| compound | space group | method | result |
|---|---|---|---|
| BePbN2 | I-42d | MACE-MPA-0 (machine-learned potential) | elastic constant C44 95.09 GPa; Poisson's ratio (Hill average) 0.304; longitudinal speed of sound in a polycrystal 5.440 km/s; transverse speed of sound in a polycrystal 2.888 km/s; elastic Debye temperature 419.6 K |
| As2CaO6 | C2/m | PET-MAD-S 1.6 (machine-learned potential) | volume 14.6 Å³ per atom |
| Co4NbNi | F-43m | PBEsol | net moment 0.66 μB per atom |
| GeVZr | P4/nmm | HSE06 | energy of formation -0.82 eV per atom |